Calculated properties

amorphous In-Zn-O with In:Zn = 1:2, random O atom, defect-free | r²SCAN with half a core hole (remark: such values missed their lab check; a learned potential made the glass) | O K-edge XANES onset at 0.25 Mb (mean of the 6 sites with 3 In and 1 Zn nearest neighbours, broadened by 1 eV, energy scale aligned to the measured ZnO peak): 531.46 eV | O K-edge XANES onset at 0.25 Mb (mean of the 19 sites with 1 In and 3 Zn nearest neighbours, broadened by 1 eV, energy scale aligned to the measured ZnO peak): 531.73 eV | O K-edge onset for O bonded to 4 Zn (σ = 0.25 Mb, 1 eV broadening, calibrated to expt. ZnO peak, avg. of 3 sites): 532.15 eV | site-averaged O K-edge XANES centroid (56 sites, range 528–548 eV, broadening 1 eV, aligned to the experimental ZnO peak): 538.56 eV | center of gravity of the O K-edge absorption spectrum between 528 and 548 eV (broadened by 1 eV, calibrated against the measured peak of ZnO, lowest of 56 sites): 537.90 eV | O K-edge absorption centroid (528–548 eV, 1 eV broadening, calibrated to the measured ZnO peak, maximum over 56 sites): 539.13 eV
low-density amorphous InGaZnO<sub>4</sub> (4.75 g/cm³), O atom (neighbours Zn at 1.89 Å (which has 3 O), Zn at 1.96 Å (4 O), Zn at 2.00 Å (4 O), Zn at 2.04 Å (4 O); 2.74 Å from the defect) at an O vacancy (charge +2; the missing O was bonded to 1 In and 3 Zn; nearest metals Zn at 2.0 Å, Zn at 2.5 Å, In at 2.5 Å, Zn at 2.9 Å and Zn at 3.2 Å), 1 eV broadening, energy scale calibrated to ZnO's measured peak | LAK with a full core hole on r²SCAN geometries (remark: such values missed their lab check; a learned potential made the glass) | photon energy at which the O K-edge absorption cross section first reaches 0.25 Mb: 531.71 eV | centroid energy of the O K-edge absorption spectrum between 528 and 548 eV: 538.64 eV | oxygen K-edge absorption peak energy (1st of 3 peaks): 534.1 eV | O K-edge XAS peak position (peak 2 of 3): 536.8 eV | O K-edge absorption peak energy (3rd of 3 peaks): 545.0 eV